First-principles data

formula, symmetry, method, DOS near EF (about ±0.4 eV) [states/eV per atom]
La4SbAs2Te, No. 10, PBEsol, 0.316